{"compound": "(101)-oriented α-cristobalite SiO2 with surface concentrations of 2.4 × 10¹⁴ OSi(CH3)3/cm² and 2.4 × 10¹⁴ OH/cm²", "system": "surface Si atom (bonded to O and 2 C, and to O of the adsorbate; 1.3 Å below the adsorbate-free surface's top heavy atom) beside reacted H2O2 (split into CH4O (with CH3 from the slab, with no bond to the surface) and OH (on Si)), 0.61 nm⁻² coverage", "method": "r2SCAN+rVV10", "remark": "one of several forms of this termination; other products may be lower", "bond length Si-O [Å]": 1.67, "shortest bond length Si-C [Å]": 1.85, "longest bond length Si-C [Å]": 1.86, "bond length Si-O (to the adsorbate) [Å]": 1.62}